Calculated properties

Crystal  Symmetry  System  Functional  Remark  Result
SnZrGe2Si2N8  Pm  -  HSE06+D3(BJ)  -  computed largest gap near EF 3.115 eV; computed HOMO-LUMO gap 3.115 eV
HfTa2NbC4  C2/m  neutral Hf-on-Ta antisite, 32-atom cell  DFT-PBEsol  -  density of electronic states g(E) within roughly 0.4 eV on either side of the Fermi level 0.292 states/eV per atom
In1 N3 Y2  I4/mmm  neutral nitrogen-site vacancy (next to 1 In and 5 Y), 30-atom host supercell  DFT-PBEsol  doubtful  total spin magnetic moment of the cell 0.292 Bohr magnetons; largest on-site spin moment 0.036 Bohr magnetons
Na1 Sb1 Se1 Te1  Pmn21  -  SevenNet-0+D3(BJ) (machine-learned potential)  doubtful  formation energy -0.56 eV/atom